formula	space group	functional	remark	energy of mixing ΔE_mix (reference states: CoInSn and CoSnPb, both in space group P4/mbm) [meV atom⁻¹]
Co4In3Sn4Pb	Amm2, orthorhombic	vdW-DF-cx	doubtful: it includes the strain energy of another functional's geometry	-3.548
Co2InSn2Pb	Cmmm, orthorhombic	optB88-vdW	doubtful: it includes the strain energy of another functional's geometry	4.046